Task: estimate the r2SCAN shifted to the HSE06 gap result for monoclinic BaZnSbF7 in P21/c.
Answer: direct-transition absorption onset at α = 1 × 10⁴ cm⁻¹ 5.96 eV, calculated energy difference ΔE (absorption onset minus band gap) 0.06 eV, direct-transition absorption onset at α = 10 × 10⁴ cm⁻¹ 6.00 eV, coefficient of direct absorption for 589 nm light 0.00 per μm and ideal solar cell efficiency η (thickness L = 0.5 μm, direct absorption) 0.0 %

Task: estimate the HSE result for monoclinic Na2BaRuF8 in P2/m.
Answer: calculated smallest valence-to-conduction band separation at the same k-point 2.72 eV

Task: estimate the r²SCAN result for monoclinic CaCuSn2 in P21/m.
Answer: number of electrons in occupied 3d states per Cu atom 9.8, band center ε_3d − E_F of occupied Cu states -3.50 eV, number of electrons in occupied 5s states per Sn atom 1.5, band center ε_5s − E_F of occupied Sn states -7.66 eV, number of electrons in occupied 5p states per Sn atom 3.3 and band center ε_5p − E_F of occupied Sn states -2.94 eV

Task: estimate the r²SCAN result for tetragonal Ti2AgSn in P4/mmm.
Answer: V/N 18.2 Å^3/atom

Q: What does r2SCAN+rVV10 give for Y4CuTeSe2 in P2/m?
A: The C11 is 115 GPa, the C12 is 38.8 GPa, the C13 is 57.8 GPa, the C22 is 123 GPa, the C23 is 57.0 GPa and the C33 is 102 GPa.

Task: estimate the r²SCAN result for monoclinic Sr8PtSi2O14 in C2.
Answer: C11 175 GPa, C12 65.3 GPa, C13 64.6 GPa, C22 144 GPa, C23 56.6 GPa and C33 140 GPa

Task: estimate the r²SCAN result for orthorhombic Na2DyMoO4(PO4) in Ibca.
Answer: m*_DOS (electrons) 5.4 m_0, N_C (300 K) 3.1e+20 per cm³, spacing of the two lowest CBs 0.00 eV, hole mass 13 m_0, effective hole mass for density of states calculations 11 m_0 and valence-band effective DOS at 300 K 9e+20 per cm³

Q: What does r²SCAN give for rhombohedral RhPd6Pt12 in R-3?
A: The N(E_F) including spin-orbit coupling is 1.39 per eV per atom.

Task: estimate the r²SCAN result for Sc6P3SeS2 in C2/m.
Answer: C46 -8.2 GPa

Q: What does r2SCAN+rVV10 give for Ga2Te5 in C2/m?
A: The number of electrons in occupied 4s states per Ga atom is 1.2, the normalized first moment of the occupied Ga 4s projected density of states about the VBM is -6.94 eV, the number of electrons in occupied 4p states per Ga atom is 1.8, the number of electrons in occupied 5s states per Te atom is 1.8, the normalized first moment of the occupied Te 5s projected density of states about the VBM is -10.95 eV and the number of electrons in occupied 5p states per Te atom is 4.1.

Task: estimate the r2SCAN+rVV10 result for triclinic C14H15ClHg2I2N2OS in P-1.
Answer: Bader volume averaged over N sites 13.7 Å^3, Bader volume averaged over H sites 6.3 Å^3, Bader volume averaged over Hg sites 25.6 Å^3, Bader volume averaged over C sites 10.4 Å^3, Bader volume averaged over O sites 17.5 Å^3 and Bader volume averaged over S sites 17.1 Å^3

Q: What does r²SCAN give for orthorhombic Y2IrCuGa4 in Amm2?
A: The bulk modulus is 107 GPa.

Q: What does HSE give for monoclinic MnAl6Si4O19 in P21/m?
A: The calculated VBM–CBM gap is 2.85 eV.

Task: estimate the r2SCAN+rVV10 result for orthorhombic FrBCl4 in Pmn21.
Answer: m*_DOS (electrons) 0.45 m_0, N_C (300 K) 7.6e+18 per cm³, spacing of the two lowest CBs 0.69 eV, hole mass 4.9 m_0, effective hole mass for density of states calculations 6.8 m_0 and valence-band effective DOS at 300 K 4.5e+20 per cm³

Task: estimate the r2SCAN+rVV10 shifted to the HSE06 gap result for triclinic C13H15N2O5PS in P-1.
Answer: index of refraction at 25° to the a-axis for a wavelength of 589 nm 1.60, refractive index at 589 nm at 39° to the c axis 1.86 and refractive index n at 30° from [010] (λ = 589 nm) 1.93

Task: estimate the r²SCAN result for HfPt3Zn2 in P-3m1.
Answer: average Hf Bader charge 1.95 e, average Pt Bader charge -1.04 e and average Zn Bader charge 0.58 e